Computed values

| Compound | Space group | Method | net spin moment [μB/atom] |
|---|---|---|---|
| praseodymium bromide | Cmcm, no. 63 | B1WC | 0.50 |